compound, symmetry, system, functional, remark, result
Ru(0001)-(2×2) with 0.25 ML of O in hcp sites, -, "F atom (bonded to Si, and to Ru of the surface) of intact adsorbed SiMe3F, adsorbed at an areal density of 0.99/nm²", RPBE ΔSCF on r2SCAN+rVV10 geometries, "its lab check passed, but had no case like this", Fermi-referenced F 1s XPS binding energy calibrated to a single measured peak 686.04 eV
α-quartz SiO2, P3221, "scandium atom occupying a silicon lattice site (Sc(Si)), charge +1, spin 1, about C1 symmetry, nucleus: Si with 4 O at 1.59 to 1.67 Å, 3.96 Å from the atom with the most spin", DD-PBE0 on HSE06 geometries, "a lower, rearranged state exists", ∫(ρ↑ − ρ↓) dV over the atom's Voronoi cell -0.009 electrons
amorphous InGaZnO4 of low density (4.75 g/cm³), -, "Ga atom (bonded to 4 O; 3.52 Å from the defect) at interstitial H (charge -1; as H on metal; nearest metals In at 1.7 Å, Ga at 2.8 Å, Ga at 3.5 Å and Zn at 3.7 Å)", HSE06 on r2SCAN geometries, such values missed their lab check; a learned potential made the glass; usually not the lowest form at this charge, quadrupole interaction constant C_Q of the ⁷¹Ga nucleus -22.0 MHz
bare Mo(110), -, "ordered monolayer of the phosphonic acid C4H11O3P (R-PO(OH)2 → RPO3H* + ½ H2, R = butyl)", r2SCAN+rVV10 on rev-vdW-DF2 geometries, this kind of calculation missed its lab check, SAM packing density with the lowest energy per adsorbate (3.58 vs 4.09 vs 4.77) 4.77 molecules/nm²
amorphous ternary oxide containing gallium and zinc in a mole ratio of 1 to 2, -, "Zn atom (with a share of the trapped electrons; neighbours O at 1.98, 2.04 and 2.04 Å; nearest metal Zn at 2.49 Å; 1.51 Å from the defect) at an O vacancy (charge 0; the missing O was bonded to 4 Zn; nearest metals Zn at 1.5 Å, Zn at 1.5 Å, Zn at 1.8 Å, Ga at 2.9 Å and Zn at 3.0 Å)", HSE06 ΔSCF on r2SCAN geometries, not checked against measurements; a learned potential made the glass, core-electron binding energy shift ΔCEBE of Zn 2p from the Zn mean in the defect-free film -0.29 eV
hydroxylated (111) surface of bixbyite In2O3 with a bridging OH density of 3.4 nm⁻², -, "gain peak (mostly the O-H stretch of OH bonded to Hf and In) in the infrared difference spectrum (after less before, reacting groups only, field normal to the surface, 20 cm-1 line width) of the step O-H* + HfCl4 → O-HfCl3* + HCl, cell area 1.8 nm²", r2SCAN+rVV10, such values missed their lab check in r2SCAN+rVV10; the product may have lower forms, harmonic frequency 3757 cm^-1
Li2PdGa, F-43m, -, r2SCAN with spin–orbit coupling, not checked against measurements, e-ph coupling constant 0.436; transport e-ph coupling strength λtr 0.453; ωln (log-averaged phonon frequency) 14.3 meV
gaseous MoOBr2⁺, -, cation of: dibromooxomolybdenum, ωB97M-V//ωB97X-D3(BJ), -, multiplicity of the most stable spin state 2
[CeF3(OH)(H2O)2]⁻ in aqueous solution, -, "trigonal prismatic, doublet", B3LYP-D4/C-PCM with 12 explicit outer waters, -, d_avg(Ce–F) 2.293 Å; average Ce–OH bond length 2.380 Å; average Ce–OH₂ bond length 2.716 Å; number of solute–outer water hydrogen bonds with the solute as donor 5; number of hydrogen bonds donated to the solute by outer-shell water molecules 7
amorphous HfO2 with 6.7 OH per nm², -, "reaction O-H* + Hf(MeCp)2Me2 → O-Hf(MeCp)Me2* + MeCpH (Hf(MeCp)2Me2 = dimethylbis(methylcyclopentadienyl)hafnium) at a full inhibitor layer of aniline (bound by aniline + OH* → C6H6N* + H2O; 4.2 per nm²), 1.19 nm² cell", r2SCAN+rVV10, "not checked against measurements; crowded by its periodic images; from a constrained structure, not a true saddle; one patch of a glass that a learned potential made", reaction barrier from the adsorbed state 6.59 eV
the gas-phase reaction SbMe3 + HF → SbMe2F + CH4, -, -, CCSD(T)//PBE0-D3(BJ), not checked against measurements; the barrier from the reactants' complex may be much higher, single-step enthalpy barrier at 298 K from separated reactants 140.2 kJ/mol
I loss from SiI2OCH(CH2N(CH3)2)(CH3)* to give SiIOCH(CH2N(CH3)2)(CH3)* + I* on the Ni/Si-terminated (111) facet of NiSi, -, -, harmonic transition-state theory on RPBE//rev-vdW-DF2, -, log10 of the rate constant of the forward reaction in s⁻¹ at 200 °C 11.2; log10 of the rate constant of the forward reaction in s⁻¹ at 300 °C 11.5; log10 of the rate constant of the forward reaction in s⁻¹ at 400 °C 11.7; log10 of the backward rate constant in site⁻¹ s⁻¹ at 300 °C and unit coverages 7.9
a free-standing (101) film of 10 cation layers cut from polar orthorhombic (Pca21) ZrO2, -, "polar axis c, bare, faces named by its polarization as cut", r2SCAN+rVV10, "this method missed its lab check; the film left that phase as it relaxed, and what it became depends on the search", interlayer relaxation between cation layers 1 and 2 relative to the bulk (numbered from the positive polar surface) -27.2 %; interlayer relaxation between cation layers 2 and 3 relative to the bulk (numbered from the positive polar surface) 20.6 %; interlayer relaxation between cation layers 3 and 4 relative to the bulk (numbered from the positive polar surface) -16.7 %; interlayer relaxation between cation layers 4 and 5 relative to the bulk (numbered from the positive polar surface) 14.4 %; interlayer relaxation between cation layers 5 and 6 relative to the bulk (numbered from the positive polar surface) -14.3 %; interlayer relaxation between cation layers 6 and 7 relative to the bulk (numbered from the positive polar surface) 14.4 %
elementary step SiF3N(CH3)2* + * → N(CH3)2* + SiF3* on Si-terminated TiSi2(111) in the C54 phase, -, -, optB88-vdW//rev-vdW-DF2, "the same calculation in rev-vdW-DF2 missed its lab check; the barrier may be too low, as DFT didn't follow the whole path; DFT didn't follow the whole path", Ea from the adsorbed reactant 0.65 eV; apparent activation energy relative to the gas-phase reactant 0.03 eV
"a stack of WS2, MoS2 and WS2 (bottom to top) in AbA BcB CbC stacking", -, "sites lettered from the bottom, anions in capitals, strained to a common lattice", r2SCAN+rVV10, not checked against measurements, out-of-plane distance between the interfacial atomic planes of layers 1 and 2 from the bottom 3.112 Å; out-of-plane distance between the interfacial atomic planes of layers 2 and 3 from the bottom 3.128 Å
the reaction AlHI* → AlI* + H* on Al/Ni-terminated NiAl(110), -, -, harmonic transition-state theory on optB88-vdW//rev-vdW-DF2, the same calculation in rev-vdW-DF2 missed its lab check on barriers, log10 of the rate constant of the forward reaction in s⁻¹ at 200 °C 12.5; log10 of the rate constant of the forward reaction in s⁻¹ at 300 °C 12.7; log10 of the rate constant of the forward reaction in s⁻¹ at 400 °C 12.8; log10 of the backward rate constant in site⁻¹ s⁻¹ at 300 °C and unit coverages 11.4
surface reaction WO2Cl2(ads) + Al(ads) → WO2Cl(ads) + AlCl(ads) on W(110), -, -, harmonic transition-state theory on r2SCAN+rVV10//rev-vdW-DF2, "the same calculation in rev-vdW-DF2 missed its lab check on barriers; the barrier may be too low, as DFT didn't follow the whole path", log10 of the backward rate constant in site⁻¹ s⁻¹ at 300 °C and unit coverages 3.8
amorphous ternary oxide containing indium and zinc in a mole ratio of 1 to 1, -, "O atom (bonded to 3 In and 2 Zn; 3.25 Å from the defect) at an O vacancy (charge 0; the missing O was bonded to 4 In; nearest metals In at 1.7 Å, In at 2.2 Å, In at 2.3 Å, In at 2.6 Å and Zn at 3.1 Å)", r2SCAN meta-GGA, not checked against measurements; a learned potential made the glass; includes a lasting rearrangement of the glass; with the core hole its sign may differ, initial-state O 1s core-level binding energy shift relative to the O average in the defect-free film -0.11 eV; initial-state chemical shift of the O 1s XPS binding energy from the same atom's defect-free value -0.16 eV
amorphous In-Ga oxide (In:Ga = 1:5), -, "H atom (of a hydroxyl; nearest O at 0.978 and 2.04 Å; its O has Ga at 2.07 Å (which has 5 O), In at 2.24 Å (6 O), In at 2.26 Å (6 O)) at interstitial H (charge +1; as a hydroxyl; nearest metals In at 2.4 Å, Ga at 2.5 Å, In at 2.6 Å, Ga at 3.0 Å and Ga at 3.4 Å)", LAK on r2SCAN geometries, "such values missed their lab check, which had only other elements; a learned potential made the glass", nuclear quadrupole coupling constant C_Q of ²H 0.258 MHz; electric field gradient asymmetry parameter 0.04
gas-phase reaction SnH3(hmds) → SnH2 + SiMe3(NHSiMe3), -, hmds: bis(trimethylsilyl)amido, transition-state theory on ωB97M-V//PBE0-D3(BJ), not checked against measurements, lg(k∞/s⁻¹) at T = 200 °C -9.6; lg(k∞/s⁻¹) at T = 300 °C -5.6; lg(k∞/s⁻¹) at T = 400 °C -2.8
"HfO2 (monoclinic, (010) orientation) between TiN(001) electrode layers", -, O atom (bonded to 3 Hf at 2.08 to 2.23 Å; 2.3 Å from the defect's centre; 3.6 Å into the monoclinic HfO2(010) from the electrode's outer plane) at H on O's site (1.8 Å into the monoclinic HfO2(010) from the electrode's outer plane) in a stack, PBEsol ΔSCF on r2SCAN geometries, "atoms' shifts narrowly missed their lab check; one small model of the interface; the stack has a lower, rebuilt form; the oxide's binding energies are probably too high", "XPS binding energy of O 1s with respect to the Fermi level, calibrated to a single experimental line 531.15 eV"
[Cu(C4H5O6)(H2O)5]⁺ in aqueous solution, -, "octahedral, doublet, ligand bound by 1 carboxyl O, protonated at alcohol O ×2 and carboxyl O; ligand, in any protonation state: L-tartrate", B3LYP-D4/C-PCM with no outer waters, -, d(Cu–O_carboxyl) 1.970 Å; length of the shortest Cu–OH₂ bond 2.031 Å; greatest copper–oxygen bond length to an aqua ligand 2.352 Å
Si-terminated TaSi2(10-12) surface with one Si atom at 4.2 Å depth replaced by Ru, -, -, rev-vdW-DF2, this method missed its lab check on pure metals, "ΔE_sub (Ru from Ru(s), Si to Si(s)) 1.66 eV"
the reaction SiCl2CH3* → SiClCH3* + Cl* on Co(0001), -, -, RPBE//rev-vdW-DF2, -, Ea from the adsorbed reactant 0.08 eV
α-Al2O3, R-3c, "osmium atom occupying an aluminum lattice site (Os(Al)), total spin moment of 3 μB in the +2 charge state and 2 μB in the +1 charge state", HISS, this method missed its lab check, ε(+2/+1) − Ev 2.68 eV; Ec − ε(+2/+1) 6.76 eV
amorphous SiCN:H dielectric whose H atomic fraction is 39% (represented by Si36N22C28H54), -, one Xe atom, PBE0-D3(BJ) on r2SCAN+rVV10 geometries, not checked against measurements; the glass is a bond-switching model, "median of ETS − E_gas for permeation over 5 cells (TS: highest point of the easiest path through the glass, gas: free-gas reference state) 1.25 eV; median percolation barrier for diffusion through 5 glass cells, each measured from its deepest site 1.40 eV"
gas-phase dissociation Ir(acac)2 → Ir(acac) + acac, -, acac: acetylacetonato, r2SCAN-D4//ωB97X-D3(BJ), not checked against measurements, BDE at 0 K 5.14 eV
gas-phase ion-pair formation e⁻ + MoCl4(OiPr) → MoCl3(OiPr)⁺ + Cl⁻ + e⁻, -, -, B2GP-PLYP-D3(BJ)//ωB97X-D3(BJ), not checked against measurements, thermochemical threshold Eth(0 K) 6.68 eV
Mo substituting for Si at the asymmetric 60° grain boundary (-9 3 4)/(-5 -1 20) in C11b MoSi2, -, "lowest arrangement found, 1.66 antisite atoms per nm²", r2SCAN + Landauer transport, "this method missed its lab check on pure metals' clean boundaries; a lower structure may exist; sensitive to the cell, as the crystal has few channels", resistance-area product 19.7 fΩ m²; R̄ (incident from (-9 3 4) grain) 69.1 %; R̄ (incident from (-5 -1 20) grain) 73.7 %; ballistic Landauer conductance per unit area 0.03629 ×10¹⁵ S/m²
amorphous InGaZnO_x (In/Ga/Zn molar ratio 2/1/1), -, "Zn atom (bonded to 4 O at 1.87 to 2.10 Å), non-defective cell, melt-quench realization 5", r2SCAN meta-GGA, such values missed their lab check; a learned potential made the glass, ⁶⁷Zn NMR quadrupolar coupling parameter C_Q -21.5 MHz; electric field gradient asymmetry parameter 0.72
4H-SiC, P63mc, "Ti on Si's site next to a vacancy of Si, 4H polytype, charge -2, spin 1, on the hexagonal site of Si and the quasi-cubic site of Si, about Cs symmetry, nucleus: Si with 4 C at 1.84 to 1.91 Å, 3.65 Å from the atom with the most spin", HSE06 hybrid DFT, the isotropic part lacks core polarization, ²⁹Si isotropic hf coupling (Axx + Ayy + Azz)/3 12.2 MHz; axial spin-dipolar term b of the ²⁹Si A-tensor (A∥ = a_iso + 2b) 0.11 MHz
gas-phase dissociative ionization e⁻ + Ta(NtBu)F2 → TaF2⁺ + NtBu + 2 e⁻, -, -, r2SCAN-D4//ωB97X-D3(BJ), not checked against measurements, thermochemical threshold Eth(0 K) 13.90 eV